DFT results

We ran PBE on an Ir-for-Rh substitution in B2 YRh [Pm-3m, cubic] (25% Ir substitution) (remark: doubtful: the k-mesh, or the interpolation on it, may be too coarse) and found that its electronic density of states near the Fermi level (within about 0.4 eV) is 0.481 states/eV per atom.